Computed values

r²SCAN ΔSCF run on α-SnO (P4/nmm), (Y_Sn + H_i) complex, charge 0, atom: Y with 1 H at 2.06 Å and 4 O at 2.22 to 2.23 Å, part of the defect (remark: such values missed their lab check, which had only other elements) finished: initial-state part of the Y 3d shift (relative to Y on Sn's site at charge +1) = -0.93 eV